First-principles data

Formula, Symmetry, Functional, B0 [GPa]
PtSnSe, Pca21, PET-MAD-S 1.6 (machine-learned potential), 107